Computed values

formula & space group & functional & density of states within about 0.4 eV of the Fermi level [states/eV per atom] \\
\hline
IrGe$_4$ & P3$_1$21 & MS0 & 0.229 \\